DFT-r2SCAN run on yttrium bismuth manganese oxide (YBiMn2O6) (space group Pmc21) finished: crystallographic density D_x = 7.15 g/cm³, cohesive energy of the solid = 5.34 eV per atom
DFT-r2SCAN run on NbBC (space group Cmcm) finished: compression modulus = 288 GPa
DFT-HSE06 run on TlCN (space group R3m) finished: computed energy band gap = 3.2 eV
DFT-r2SCAN run on lanthanum lutetium aluminum oxide (LaLuAl2O6) (space group Pmn21) finished: formation enthalpy = -3.6 eV per atom